Computed values

1. beta-Si₃N₄, germanium on the nitrogen site (Ge_N), charge -2, spin 1/2, on the N site with 3 Si at a mean 1.74 Å, about Cs symmetry, nucleus: N with 3 Si at 1.74 to 1.75 Å, 2.67 Å from the atom with the most spin: PBEsol on HSE06 geometries (remark: this charge is never the stable one) isotropic hyperfine parameter A_iso of ¹⁴N 1.63 MHz, ¹⁴N anisotropic hyperfine constant b (A∥ = a + 2b) 0.91 MHz, ¹⁴N quadrupole coupling constant e²qQ/h -1.91 MHz, site spin magnetisation (Voronoi-cell integration) 0.032 electrons
2. Cu2O(100) with 5.6 bridging OH per nm² (a model of copper's native oxide), reaction O-H* + HfCl4 → O-HfCl3* + HCl at a full inhibitor layer of acetylacetone (enol) (bound by Hacac + OH* → C5H7O2* + H2O; 2.8 per nm²), 1.43 nm² cell: rev-vdW-DF2//r2SCAN+rVV10 (remark: not checked against measurements) E_TS relative to the separated reactants 0.88 eV, energy barrier with respect to the adsorbed state 1.18 eV, change in transition-state energy due to the inhibitor (inhibited − uninhibited, most favorable site on each) 1.40 eV, energy of the adsorbed products relative to the separated reactants 0.74 eV, overall energy change of reaction from isolated reactants to isolated products 0.27 eV
3. vacant O site near the boundary between non-crystalline HfO₂ and non-crystalline SiO₂, 1.2 Å into the amorphous HfO2 from interface 1, total charge +1, reaction: H in the O vacancy → the vacancy + H on a nearby anion: r2SCAN (remark: one path at one site in one model; the products have a lower arrangement; not checked against measurements) backward barrier 0.15 eV, reaction energy 2.90 eV
4. conversion of H₂O₂ and Te(GeH₃)(GeH₂OH) to H₂O and Te(GeH₃)(OGeH₂OH) in an aqueous medium, 1 M undissociated species in pure water, implicit solvent only: r2SCAN-D4/SMD//B3LYP-D4 (remark: checked against only a few measurements) reaction Gibbs energy Δ_rG at 25 °C -228.6 kJ mol⁻¹
5. Ni/TiN(100) (single adatom, bare surface): r2SCAN+rVV10 d_min(adatom–N) at the saddle point of the lowest-energy hopping path 2.15 Å, height above the topmost atom of the clean surface at the saddle point of the lowest-barrier hop 1.55 Å, q_Bader(TS), lowest-barrier hop -0.12 e, Hirshfeld spin moment (absolute value) of the diffusing adatom at the top of the lowest hopping barrier 0.62 Bohr magnetons
6. a single Ru adatom on Ru(0001) with Pd in a quarter of its top layer: r2SCAN+rVV10 (remark: this method missed its lab check on metal adatoms; the added element's arrangement is assumed) E_b of the adatom relative to the free atom (negative = bound) -5.467 eV
7. gas-phase reaction Ru(Me-amd)2(CO)2 → Ru(Me-amd)2(CO) + CO, Me-amd: N,N'-dimethylacetamidinate: r2SCAN-D4//PBE0-D3(BJ) (remark: the same calculation in ωB97M-V missed its lab check) ΔH_298K of reaction 203.1 kJ mol⁻¹
8. tetragonal P42/nmc phase of Hf₀.₅Zr₀.₅O₂ with Si on 3.12% of the cation sublattice and charge-uncompensated vacancies on 3.12% of the O sublattice, zero stress, one Zr₁₆Hf₁₅SiO₆₂ special quasirandom structure (SQS): PBEsol (remark: not checked against measurements) ε_∞ (mean) 5.89